Computed values

[HSE06] h-BN (monolayer, free-standing), defect: Y_B (remark: depends on the cell's size; a lower bound, as the guest's own compounds aren't counted; not checked against measurements): formation energy when neutral (B-rich, with Y from hcp Y) = 2.93 eV, formation energy when neutral (N-rich, with Y from hcp Y) = 0.26 eV
[r²SCAN+rVV10] O_Te + O_Te defect pair, side by side in one Te plane, in free-standing 1L 2H-MoTe2 (remark: not checked against measurements): formation energy when neutral (from O2 gas and solid Te) = -3.55 eV